Compound  Symmetry  System  Functional  Remark  Result  lab value
orthorhombic Hf3ZrCN3  #38  -  DFT-LDA  doubtful: it includes the strain energy of another functional's geometry  formation energy -1.9 eV per atom  -
cubic CuAuLaCa  #216  -  GGA-PBEsol  -  room-temperature resistivity 29 uOhm cm  -
monoclinic GaAl2Zn6V3  #12  pressure: 8 GPa  HISS  -  DOS near E_F (about ±0.4 eV) 0.199 states/eV per atom  -
SrCaAu2Zn  Imm2  +2% uniaxial strain along [001]  GGA-PBEsol  -  DOS near E_F (about ±0.2 eV) 0.463 states/eV per atom; strain energy 1.901 meV/atom; tension-positive uniaxial stress 1.228 GPa  -
orthorhombic SnCl3Br  #31  pressure: 1.5 GPa  HSE06+D3  -  cell length a 7.508 Å; lattice constant b 6.539 Å; cell length c 6.168 Å; density 3.345 g/cc; nearest-neighbor distance averaged over all atoms 2.315 Å; minimum first-shell distance around Cl 2.289 Å  -
BaMgZn2Ga2  P-3m1  -  GGA-PBEsol  -  lowest optical-branch frequency at the BZ center (negative for an imaginary mode) 62.43 1/cm; phonon resistivity ρ_ph perpendicular to c at room temperature 24.98 uOhm cm; phonon resistivity ρ_ph parallel to c at room temperature 43.70 uOhm cm; electron-phonon interaction constant lambda 0.521; electron mean free path at room temperature 6.096 nm  -
tetragonal AlTiSc2N  #123  -  DFT-LDA  -  formation energy -1.2 eV per atom  -
rhombohedral TlBa2CsI6  #146  -  PET-MAD-S 1.6 (machine-learned potential)  -  formation energy -1.9 eV per atom  -
monoclinic VNbMgO2F8  #8  uniaxial ε_[100] = +3.6%, ε_⊥ = 0  r2SCAN+D3(BJ)  -  strain energy 3.149 meV/atom; tension-positive uniaxial stress 1.860 GPa  -
orthorhombic Al5Ta3  #65  -  r²SCAN  -  formation energy -0.3 eV per atom  -
triclinic Ga2InN2Sb  #1  -  r²SCAN  -  density 6.464 g/cc; nearest-neighbor distance averaged over all atoms 2.117 Å; mean interatomic distance between nitrogen and its 4 nearest neighbouring atoms 2.092 Å  -
rhombohedral magnesium germanium nitride  #166  biaxially strained by -2% in the (10-10) plane  r²SCAN  -  V/N 9 Å3/atom  -
cubic V3Te  #221  -  PBEsol+DMFT  -  long-time d-shell moment in the paramagnet (maximum over sites) 0.233 μ_B; highest instantaneous on-site magnetic moment of the d electrons 1.843 μ_B; quasiparticle mass renormalisation 1.339  -
orthorhombic Al3Cu2PdZr2Sc  #38  -  r²SCAN  -  V/N 17 Å3/atom  -
cubic Cu4AgNb  #216  -  PET-OMat-S (machine-learned potential)  -  formation energy 0.1 eV per atom  -
tetragonal InScY  #129  -  PET-OMAD-S (machine-learned potential)  -  VRH shear modulus G 24.20 GPa; Young's modulus (Voigt–Reuss–Hill average) 63.65 GPa; single-crystal elastic constant C11 76.30 GPa; single-crystal elastic constant C12 41.90 GPa; single-crystal elastic constant C13 47.58 GPa; single-crystal elastic constant C33 94.20 GPa  -
BaO  P42/mnm  -  DD-RSH-CAM+SOC  -  calculated bandgap 4.4 eV  BaO (rocksalt, Fm-3m): band gap = 4.0 eV
tetragonal CuNa2AsS4  #121  -  HSE  -  calculated E_g (direct) 2.082 eV  -
rhombohedral OsFrF6  #148  -  r²SCAN  -  magnetization M 0.4 μB/atom  -
tetragonal LiZrMg2  #123  -  GGA-PBEsol  without LO-TO splitting  highest phonon wavenumber at q = 0 (without LO–TO splitting) 317 1/cm  -
trigonal Zn3MgSe2Te2  #156  -  PET-MAD-S 1.6 (machine-learned potential)  -  V/N 27 Å3/atom  -
trigonal In2Ca2S5  #164  biaxially strained by +0.8% in the (0001) plane  r2SCAN+D3(BJ)  -  calculated E_g (direct) 1.089 eV  -
rhombohedral RuAu2Br6  #148  constrained to the Ag2RuBr6 lattice  optB88-vdW  -  DOS near E_F (about ±0.2 eV) 1.146 states/eV per atom; spin polarisation near the Fermi level -6.20 %; largest atomic spin magnetic moment 0.325 μ_B  -
orthorhombic Ga3NP2  #44  -  DFT-LDA  -  calculated E_g (direct) 0.298 eV  -